Al₅In₂N₄As₃ (Cm), keeping the In₂Ga₅N₄As₃ lattice by MACE-MPA-0 (machine-learned potential) => lowest optical phonon at the zone centre (negative if imaginary) 64.31 cm⁻¹